First-principles data

| Formula | Space group | System | Theory | Computed smallest direct gap [eV] |
|---|---|---|---|---|
| Zn2HgSTe2 | Imm2 | on the lattice of Cd2HgSTe2 | TASK | 0.957 |